Computed values

| Crystal | Symmetry | System | Method | Remark | Result |
|---|---|---|---|---|---|
| Ni3Pt2Co3 | P-4m2, No. 115 | Cu replacing Ni (next to 4 Co, 4 Ni and 4 Pt), +0.8% equibiaxial strain parallel to (001), Cu doping level 16.7% | AM05 | - | near-Fermi-level density of states (DOS, window half-width ≈ 0.4 eV) 1.150 states/eV per atom; spin polarization near the Fermi level -55.74 %; net μ_spin per cell 15.38 μ_B; largest local spin magnetic moment μ_spin 1.831 μ_B |
| TiZr4CN4 | Immm, No. 71 | - | r2SCAN meta-GGA | - | near-Fermi-level density of states (DOS, window half-width ≈ 0.4 eV) 0.328 states/eV per atom |
| ZrBr3 | P63/mcm | Hf substituting for Zr, 1 in 6 | SCAN | - | near-Fermi-level density of states (DOS, window half-width ≈ 0.4 eV) 0.229 states/eV per atom |
| Mo2WTaS8 | Pmm2, No. 25 | - | r²SCAN+rVV10 | - | near-Fermi-level density of states (DOS, window half-width ≈ 0.4 eV) 0.253 states/eV per atom |
| In4BaSi3 | P4/mmm, No. 123 | Ge replacing Si (8-fold site), doped with 16.7% germanium | LAK | - | near-Fermi-level density of states (DOS, window half-width ≈ 0.4 eV) 0.433 states/eV per atom |
| InAlNSb | R3m | S substituting for Sb, 1 in 7 | DFT (PBEsol) | - | near-Fermi-level density of states (DOS, window half-width ≈ 0.4 eV) 0.233 states/eV per atom |
| Nb2Ta2ZrHfN6 | Cm, No. 8 | - | DFT (PBE) | - | near-Fermi-level density of states (DOS, window half-width ≈ 0.4 eV) 0.324 states/eV per atom; ΔH_mix relative to HfTaNbN3 (Cm) and ZrTaNbN3 (Cm) -0.710 meV per atom |
| In4GaSb5 | R3m | neutral Sb interstitial, 30-atom cell | r2SCAN meta-GGA | - | near-Fermi-level density of states (DOS, window half-width ≈ 0.4 eV) 0.089 states/eV per atom |
| Sn4CuAu3 | P-3m1, No. 164 | As replacing Sn (next to 3 Au and 3 Cu), 1/16 substitution | r2SCAN meta-GGA | - | near-Fermi-level density of states (DOS, window half-width ≈ 0.4 eV) 0.331 states/eV per atom |
| MnFeCoPd3Ni6 | Pm | - | DFT (PBEsol) | - | near-Fermi-level density of states (DOS, window half-width ≈ 0.4 eV) 1.040 states/eV per atom; spin polarization near the Fermi level -53.95 %; largest local spin magnetic moment μ_spin 3.433 μ_B; ΔH_mix relative to MnFe2Pd3Ni6 (Pm) and MnCo2Pd3Ni6 (Pm) 4.714 meV per atom |
| TiHf3N4 | Pm-3m, No. 221 | - | optB88-vdW | - | near-Fermi-level density of states (DOS, window half-width ≈ 0.4 eV) 0.387 states/eV per atom |
| Hf2NbN3 | Immm | - | DFT-LDA | - | near-Fermi-level density of states (DOS, window half-width ≈ 0.4 eV) 0.316 states/eV per atom |
| MoSiC2 | P3m1, No. 156 | neutral Si vacancy defect (site 1 of 2), supercell size: 32 atoms | r2SCAN meta-GGA | - | near-Fermi-level density of states (DOS, window half-width ≈ 0.4 eV) 0.444 states/eV per atom |
| WTi | P2_1/m, No. 11 | - | DFT (PBEsol) | - | near-Fermi-level density of states (DOS, window half-width ≈ 0.4 eV) 1.205 states/eV per atom |
| Ir2MoZrSi2 | Pmn2_1, No. 31 | Pt replacing Ir (site 1 of 2), 1/8 substitution | r2SCAN meta-GGA | - | near-Fermi-level density of states (DOS, window half-width ≈ 0.4 eV) 0.480 states/eV per atom |
| CuTi2 | I4/mmm, No. 139 | - | SCAN | - | near-Fermi-level density of states (DOS, window half-width ≈ 0.4 eV) 0.666 states/eV per atom |
| NbTiN2 | I4_1/amd, No. 141 | Ta replacing Nb, doped with 10% tantalum | r2SCAN meta-GGA | doubtful: the cells may differ in a second way, such as a distortion that only some of them made, so their differences needn't come from the stated change | near-Fermi-level density of states (DOS, window half-width ≈ 0.4 eV) 0.406 states/eV per atom |
| WTaS3Te | P3m1, No. 156 | neutral S self-interstitial, supercell size: 24 atoms | rev-vdW-DF2 | - | near-Fermi-level density of states (DOS, window half-width ≈ 0.4 eV) 0.557 states/eV per atom |
| AlIrY | Imma, No. 74 | - | r2SCAN meta-GGA | - | near-Fermi-level density of states (DOS, window half-width ≈ 0.4 eV) 0.574 states/eV per atom |
| TaTiC | Imma, No. 74 | Sc replacing Ti, 1/8 substitution | DFT (PBEsol) | - | near-Fermi-level density of states (DOS, window half-width ≈ 0.4 eV) 0.634 states/eV per atom |
| Mo3TaS8 | P-6m2, No. 187 | - | GFN1-xTB (tight binding) | - | near-Fermi-level density of states (DOS, window half-width ≈ 0.4 eV) 0.193 states/eV per atom |
| W3TaSe8 | Pmm2, No. 25 | neutral W self-interstitial, supercell size: 24 atoms | GFN1-xTB (tight binding) | - | near-Fermi-level density of states (DOS, window half-width ≈ 0.4 eV) 0.309 states/eV per atom |
| A15 niobium-three-tin | - | Sb replacing Sn, doped with 12.5% antimony | DFT (PBE) | doubtful | near-Fermi-level density of states (DOS, window half-width ≈ 0.4 eV) 1.020 states/eV per atom |
| TiSi (titanium monosilicide) | Cmmm, No. 65 | Ge replacing Si, +1.2% equibiaxial strain parallel to (100), Ge doping level 6.25% | DFT (PBEsol) | - | near-Fermi-level density of states (DOS, window half-width ≈ 0.4 eV) 0.598 states/eV per atom |